DFT results

In2CS (space group P3m1) by PET-MAD-S 1.6 (machine-learned potential) -> bulk modulus K 71 GPa
ordered In0.25Ga0.75Sb (space group R3m), tellurium atom occupying an antimony lattice site (site 2 of 4), 1-in-16 replacement by r²SCAN+SOC (remark: doubtful: it includes the strain energy of another functional's geometry) -> ΔE_sub 0.24 eV
PdNi2 (space group P-3m1) by PET-OMat-S (machine-learned potential) -> formation energy 0.06 eV atom⁻¹
sphalerite-type cadmium(II) selenide by HSE06@PBE -> computed band gap 1.40 eV; vs measured: band gap = 1.7 eV (zincblende, 300 K)
MgCuZn (space group Imma), Cd substituting for Mg, 25% Cd by PBEsol -> lattice constant a 4.988 Å, lattice constant b 5.006 Å, unit-cell parameter c 7.069 Å, mean dopant–neighbour distance over the 16 closest atoms 2.966 Å, lattice volume change on a per-atom basis -0.155 %
Hf2ZrSe6 (space group P-31m) by PBE+D3(BJ) -> volume 24.2 Å³ per atom
TaNbCTe (space group Imm2) by PET-MAD-S 1.6 (machine-learned potential) -> bulk modulus K 146 GPa
ordered Sn0.25Si0.75C (space group P3m1), nitrogen atom occupying a carbon lattice site (site 3 of 4), 6.25% N doping by HSE06 -> computed widest gap in the density of states around EF 0.844 eV, computed ε(lowest unoccupied) − ε(highest occupied) 0.000 eV